formula	symmetry	system	method	theoretical band gap [eV]	experiment
La2NiAl4Ge2	I4/mmm	-	vdW-DF2	0.00	-
Na2BiFeO4	P2/m	-	GGA-PBEsol	0.53	-
orthorhombic MgSiSbAs	I2₁2₁2₁	-	PBE0	1.87	-
Ni4SnSb	P4mm	+1.5% shear strain between [001] and [110]	MS-PBEl	0.00	-
orthorhombic ScCoAlGa	Cmc2₁	-	HSE	0.00	-
monoclinic Cu₂In₃Sb₂	C2/m	-	HSE	0.00	-
AgPd5Cd2	I4/mmm	-	HSE	0.00	-
C7H8N4Te	P21	-	HSE06+D3(BJ)	2.36	-
trigonal KNiRhCl₆	P3̄1m	-	GGA-PBEsol	0.00	-
triclinic Ag₂HgSnS₂Se₂	P1	P1-ordered, unlike-pair fraction 50%	r²SCAN	0.00	-
trigonal RhNi₄Al₅	P3m1	at a pressure of 2 GPa	HSE	0.00	-
tetragonal Cu₂HgSiS₄	I4̄2m	at a pressure of 2 GPa	WC	0.45	-
hexagonal Nb₂Sn	P6₃/mmc	-	HSE	0.00	-
Mg5Zn	Amm2	-	HISS	0.00	-
W3MoN4	Fdd2	-	r²SCAN	0.00	-
trigonal MgCdZn₄Se₆	P3m1	-	RS-DDH	2.09	-
rhombohedral PdAu₂Sn₄	R3̄m	in the unit cell of PdAu₂In₄	HSE	0.00	-
tetragonal V₂WGe₂	P4/mbm	-	HSEsol	0.00	-
monoclinic Ca₂In₃Cu₂	C2/m	in the unit cell of Ca₂Mg₃Cu₂	GGA-PBEsol	0.00	-
monoclinic C₆H₉N₃S₂	P2₁	(001) biaxial strain, ε = +1.2%	HSE06+D3(BJ)	2.91	-
orthorhombic PtPdSi	Pnma	-	PBEsol+DMFT	0.00	-
C5H6N2O4	P-1	at 1.5 GPa	DFT-LDA	3.02	-
N-Nb₂O₅	-	(001) biaxial strain, ε = -1.2%	r2SCAN+rVV10	2.23	Nb2O5 (phase not stated): band gap 3.4 eV (n-type)
tetragonal Pb₃Hg₂S₃Te₂	I4̄m2	-	MS2	0.95	-